First-principles data

optB88-vdW//rev-vdW-DF2 gives the elementary step C2H5* + O* → CH3CH* + OH* on Mo(110) (remark: not checked against measurements) a reaction energy (each species adsorbed separately) of 0.79 eV.

ωB97M-V//r2SCAN+rVV10 predicts that the reaction Si(OH)(OtBu)3 → C12H27O4Si* + H* (by O-H scission, opening one of the surface's Si-O bonds; Si(OH)(OtBu)3 = tris(tert-butoxy)(hydroxy)silane) on a-SiO2 with an OH site density of 4.1 sites/nm² (lateral cell area: 1.45 nm²) (remark: not checked against measurements; one patch of a glass that a learned potential made; the slab has a lower form) has a reaction energy (from the separated reactants to the adsorbed products, with the surface annealed) of -1.69 eV.

rev-vdW-DF2 gives the elementary step CH3C(CH)CHC(CH2)CH3* + O* → CH3C(CH)CHC(CH)CH3* + OH* on Ru(10-15) (remark: not checked against measurements) a reaction energy (each species adsorbed separately) of 0.03 eV.

rev-vdW-DF2 predicts that the H-transfer step from adsorbed IrHF5 to the Ir(111) surface, IrHF5* → IrF5* + H* (remark: this method puts whole depositions too far uphill) has a reaction energy (each species adsorbed separately) of -0.61 eV.

optB88-vdW//rev-vdW-DF2 gives Al(C2H5)_ads + H_ads → Al_ads + C2H6_ads on aluminum-terminated Al3Ta(110) (remark: this method puts whole depositions too far uphill) a reaction energy (each species adsorbed separately) of -0.64 eV.

RPBE//rev-vdW-DF2 predicts that the reaction CH3NCCH2* → CH3N* + CH2C* on Ru/Si-terminated CsCl-type RuSi(110) (remark: not checked against measurements) has a reaction energy (each species adsorbed separately) of -0.38 eV.

RPBE//rev-vdW-DF2 predicts that the reaction Ti(N(CH3)2)3(NH3)(Cp)* → Ti(N(CH3)2)2(NH3)(Cp)* + N(CH3)2* on N/Ti-terminated TiN(100) (remark: this method puts whole depositions too far uphill) has a reaction energy (each species adsorbed separately) of -0.90 eV.

RPBE//rev-vdW-DF2 predicts that the reaction H2* → 2 H* on Al/Ni-terminated NiAl(110) precovered with 12.8 Al per nm² (simulation cell of 0.94 nm² in the surface plane) (remark: not checked against measurements) has a reaction energy (each species adsorbed separately) of 0.00 eV.

optB88-vdW//r2SCAN+rVV10 predicts that the reaction [CH3S]* + Hf(NMe2)4 → NMe2* + [CH3S]Hf(NMe2)3 (Hf(NMe2)4 = tetrakis(dimethylamido)hafnium) at a full inhibitor layer of methanethiol (bound by MeSH + OH* → CH3S* + H2O; 3.3 per nm²), less one molecule per cell, on a-HfO2 with an OH site density of 6.7 sites/nm² (lateral cell area: 1.19 nm²) (remark: not checked against measurements; one patch of a glass that a learned potential made) has a reaction energy (from the separated reactants to the separated products) of 0.21 eV.

r2SCAN+rVV10//rev-vdW-DF2 gives the elementary step CH3NC(CH3)NCHO* + O* → CH3NC(CH3)NCO* + OH* on Cu(111) (remark: not checked against measurements) a reaction energy (each species adsorbed separately) of 0.16 eV.

rev-vdW-DF2//r2SCAN+rVV10 gives the reaction GeH2(g) → GeH2* (addition to dangling bonds; the Ge atom bridges the two sites) at two neighbouring atoms of a step's edge (bare Si and bare Si) on otherwise hydrogen-terminated Si(001) 2x1 surface with non-rebonded SB-type steps (4.73 nm² slab cell) (remark: not checked against measurements) a reaction energy (from the separated reactants to the product) of -3.20 eV.

RPBE//rev-vdW-DF2 gives the H-transfer step from adsorbed HCOO to the Rh(211) surface, HCOO* → CO2* + H* (remark: not checked against measurements) a reaction energy (each species adsorbed separately) of 0.53 eV.